{"formula": "anti-Ruddlesden-Popper Ba4Sb2O", "case": "(0 0 1) surface plane, top layer Ba, then Sb", "xc": "r2SCAN+rVV10", "calculated band gap at the surface [eV]": 0.45}